First-principles data

compound, space group, functional, result
ScMoB4, Immm, DFT-r2SCAN, interband ε_2 at 0.5 eV 43; interband ε_2 at 0.75 eV 26; interband ε_2 at 1 eV 19; interband ε_2 at 1.25 eV 15; interband ε_2 at 1.5 eV 13; interband ε_2 at 2 eV 18
TaRu2, Cmmm, DFT-r2SCAN, interband ε_2 at 3 eV 28; interband ε_2 at 5 eV 16
Rh3AuAl4, P4/mmm, DFT-r2SCAN, interband ε_2 at 0.5 eV 38; interband ε_2 at 0.75 eV 36; interband ε_2 at 1 eV 35; interband ε_2 at 1.25 eV 29; interband ε_2 at 1.5 eV 21; interband ε_2 at 2 eV 13
Mg4Ag5In, P4/mmm, DFT-r2SCAN, interband ε_2 at 3 eV 5.8; interband ε_2 at 5 eV 2.2
Pd2SbO6, P42/mnm, DFT-r2SCAN, interband ε_2 at 3 eV 6.9; interband ε_2 at 5 eV 6.2
MgIr6P4, P-6m2, DFT-r2SCAN, interband ε_2 at 0.5 eV 38; interband ε_2 at 0.75 eV 31; interband ε_2 at 1 eV 22; interband ε_2 at 1.25 eV 15; interband ε_2 at 1.5 eV 14; interband ε_2 at 2 eV 12
Ca2ScAg2, P4/mbm, DFT-r2SCAN, interband ε_2 at 3 eV 4.1; interband ε_2 at 5 eV 2.8
La2YRu, Cmcm, DFT-r2SCAN, interband ε_2 at 0.5 eV 72; interband ε_2 at 0.75 eV 60; interband ε_2 at 1 eV 42; interband ε_2 at 1.25 eV 33; interband ε_2 at 1.5 eV 25; interband ε_2 at 2 eV 20
InSn3Se4, P4/mmm, r2SCAN+rVV10, interband ε_2 at 0.5 eV 9.5; interband ε_2 at 0.75 eV 23; interband ε_2 at 1 eV 26; interband ε_2 at 1.25 eV 23; interband ε_2 at 1.5 eV 26; interband ε_2 at 2 eV 27
TiNi6Zn5, P2/m, DFT-r2SCAN, interband ε_2 at 3 eV 13; interband ε_2 at 5 eV 7.4
Mg2Cu2In, C2/m, DFT-r2SCAN, interband ε_2 at 0.5 eV 36; interband ε_2 at 0.75 eV 67; interband ε_2 at 1 eV 48; interband ε_2 at 1.25 eV 27; interband ε_2 at 1.5 eV 13; interband ε_2 at 2 eV 17
Cu2RhGe, Fmmm, DFT-r2SCAN, interband ε_2 at 3 eV 14; interband ε_2 at 5 eV 8.9
LaCu4Al6, P-6m2, DFT-r2SCAN, interband ε_2 at 0.5 eV 60; interband ε_2 at 0.75 eV 55; interband ε_2 at 1 eV 44; interband ε_2 at 1.25 eV 41; interband ε_2 at 1.5 eV 44; interband ε_2 at 2 eV 31
Sr3Pt8Ga, R3m, DFT-r2SCAN, interband ε_2 at 3 eV 14; interband ε_2 at 5 eV 6.3
YMg14Al, Amm2, DFT-r2SCAN, interband ε_2 at 3 eV 5.3; interband ε_2 at 5 eV 1.2
Pt3Ga2Sn, P21/m, DFT-r2SCAN, interband ε_2 at 0.5 eV 60; interband ε_2 at 0.75 eV 51; interband ε_2 at 1 eV 37; interband ε_2 at 1.25 eV 25; interband ε_2 at 1.5 eV 18; interband ε_2 at 2 eV 10